Computed values

NaRb3Br4 [Pm-3m, cubic] / PET-OMAD-S (machine-learned potential) (remark: doubtful: the cell and its end members may not have kept one structure) / enthalpy of mixing ΔH_mix from the Fm-3m end members NaBr and RbBr: 45.39 meV/atom